Cs4Mn3SnCl12 (Im-3m, #229); HSE06 hybrid DFT; calculated band gap 3.8 eV
NpSCl (Pmmn, #59); r2SCAN+rVV10; calculated band gap 1.4 eV
SrAg4As2 (R-3m, #166); HSE06 hybrid DFT; calculated band gap 0.0 eV
Rb2YInCl6 (P2_1/c, #14); HSE06 hybrid DFT; calculated band gap 4.3 eV
W2O3(PO4)2 (Pnma, #62); HSE06 hybrid DFT; calculated band gap 4.0 eV
Rb3LaPm2S6 (C2/m, #12); HSE06 hybrid DFT (remark: 4f levels left out); calculated band gap 3.2 eV
BaAg3Te3 (P6_3/m, #176); HSE06 hybrid DFT; calculated band gap 0.0 eV
AgAlSnTe4 (I-4, #82); HSE06 hybrid DFT; calculated band gap 1.2 eV
Er3Os4Ge13 (Pm-3n, #223); r2SCAN meta-GGA (remark: 4f levels left out); calculated band gap 0.0 eV
Ba2OSe (Cmc2_1, #36); HSE06 hybrid DFT; calculated band gap 3.0 eV
BaNiScSe3 (C2/m, #12); HSE06 hybrid DFT; calculated band gap 0.8 eV
La4GeBi2Se (P2/m, #10); HSE06 hybrid DFT; calculated band gap 0.0 eV